First-principles data

With transition-state theory on r2SCAN+rVV10, we obtain for the reaction B2H6 → B2H5* + H* (opening one of the surface's Si-Si bonds) on Si(110), with one H on each top Si atom (1.25 nm² cell, gas at 10 Pa) (remark: this method missed its lab check on sticking probabilities; with estimated vibrations) a log10(r_net / s⁻¹) per site at 150 °C, competing reactions neglected of -29.4, a log10(r_net / s⁻¹) per site at 250 °C, competing reactions neglected of -23.4, a log10(r_net / s⁻¹) per site at 350 °C, competing reactions neglected of -19.4 and a log10(r_net / s⁻¹) per site at 450 °C, competing reactions neglected of -16.4.

Calculations on the reaction O-H* + MoCl5 → O-MoCl4* + HCl at a full inhibitor layer of (3-aminopropyl)triethoxysilane (bound by APTES + H* → SiC7H18NO2* + C2H6O; 1.4 per nm²), less one molecule per cell, on amorphous SiO2 with 4.1 OH per 100 Å² of surface (1.45 nm² surface unit cell, gas-phase pressure of 10 Pa) with transition-state theory on rev-vdW-DF2//r2SCAN+rVV10 (remark: not checked against measurements; an unconfirmed saddle; one patch of a glass that a learned potential made; the separated products may be too high; the slab has a lower form; with estimated vibrations) yield a log10(r_net / s⁻¹) per site at 250 °C, competing reactions neglected of 1.6, a log10(r_net / s⁻¹) per site at 400 °C, competing reactions neglected of 1.0 and a log10(r_net / s⁻¹) per site at 550 °C, competing reactions neglected of 0.7.

With transition-state theory on optB88-vdW//r2SCAN+rVV10, we obtain for the reaction HfCp(NMe2)3 → C11H22HfN3* + H* (by C-H scission; HfCp(NMe2)3 = (cyclopentadienyl)tris(dimethylamido)hafnium) at a full inhibitor layer of bis(dimethylamino)dimethylsilane (bound by SiMe2(NMe2)2 → SiC6H17N2* + ½ H2; 1.9 per nm²), less one molecule per cell, on bare Ru(0001) slab (1.57 nm² surface unit cell, gas-phase pressure of 10 Pa) (remark: not checked against measurements; assumes that the H is carried off; with estimated vibrations) a log10(r_net / s⁻¹) per site at 150 °C, competing reactions neglected of 4.1, a log10(r_net / s⁻¹) per site at 250 °C, competing reactions neglected of 4.0 and a log10(r_net / s⁻¹) per site at 350 °C, competing reactions neglected of 2.9.

With transition-state theory on rev-vdW-DF2//r2SCAN+rVV10, we obtain for the reaction MoCl5 → MoCl4* + Cl* at a full inhibitor layer of CF3COOH (bound by CF3COOH → C2O2F3* + ½ H2; 5.6 per nm²) on bare TiN(100) (1.78 nm² cell, gas at 10 Pa) (remark: not checked against measurements; from a constrained structure, not a true saddle; the final products' energy is unknown; with estimated vibrations) a log10(r_net / s⁻¹) per site at 250 °C, competing reactions neglected of -29.9, a log10(r_net / s⁻¹) per site at 400 °C, competing reactions neglected of -23.7 and a log10(r_net / s⁻¹) per site at 550 °C, competing reactions neglected of -19.8.